Simulation summary

r2SCAN gives Zr2Ni3Si5 (space group Ibam) a shear modulus of 61.7 GPa, a Young's modulus of 166 GPa, a Poisson ratio of 0.34, a density of 6.01 g/cm³, a hydrostatic bulk modulus of 175 GPa and a universal anisotropy index of 0.90. r2SCAN gives TiNbGa (space group P6_3/mmc) a shear modulus of 87.1 GPa, a Young's modulus of 220 GPa, a Poisson ratio of 0.26, a density of 7.17 g/cm³, a hydrostatic bulk modulus of 154 GPa and a universal anisotropy index of 0.18.